- ordinary bond between two Si atoms near the SiO$_{2}$/Si(001) boundary in model 2, 1.9 Å into the Si from interface 1, total charge 0, reaction: Si-Si + NH3 → Si-NH2 + H-Si: r2SCAN (remark: one path at one site in one model; an end point may not be fully relaxed; not checked against measurements) ΔE$_{FS}$ vs. neutral site + NH$_{3}$(g) 0.00 eV